Computed values

LiZn₄P₃ (I4̄m2, No. 119) | HSE06 hybrid DFT | calculated bandgap energy: 1.0 eV
Ba₂Cu₆S₅ (P4̄m2, No. 115) | r2SCAN meta-GGA | calculated bandgap energy: 0.0 eV
KAs2Te (C2/m) | HSE06 hybrid DFT | calculated bandgap energy: 1.5 eV
Fe₂GeO₄F (C2/c, No. 15) | r2SCAN+U | calculated bandgap energy: 0.8 eV
K3TaTe4 (I-43m) | HSE06 hybrid DFT | calculated bandgap energy: 1.9 eV
Cs₂AuSn (P4̄2m, No. 111) | HSE06 hybrid DFT | calculated bandgap energy: 1.0 eV
LiTlCl2 (I4/mcm) | HSE06 hybrid DFT | calculated bandgap energy: 2.5 eV
Mg₃VO₄ (Cmmm, No. 65) | HSE06 hybrid DFT | calculated bandgap energy: 3.2 eV
Ag₂PdBr₆ (P3̄1c, No. 163) | HSE06 hybrid DFT | calculated bandgap energy: 0.7 eV
K₄PdP₂I₂ (Cmcm, No. 63) | HSE06 hybrid DFT | calculated bandgap energy: 2.1 eV
ordered Cs₀.₅Rb₀.₅CrBr₃ (P2₁, No. 4) | r2SCAN+rVV10 | calculated bandgap energy: 1.3 eV
Sr2LuTa3O11 (P63/m) | HSE06 hybrid DFT | calculated bandgap energy: 5.6 eV
SrHf(BO₃)₂ (P2₁/m, No. 11) | HSE06 hybrid DFT | calculated bandgap energy: 5.8 eV
Cs₂SbBrCl₆ (Fm3̄m, No. 225) | HSE06 hybrid DFT | calculated bandgap energy: 1.0 eV
W₃TeSe₅ (C2/m, No. 12) | HSE06 hybrid DFT | calculated bandgap energy: 1.3 eV
ZrNI (P2₁/c, No. 14) | HSE06 hybrid DFT | calculated bandgap energy: 2.5 eV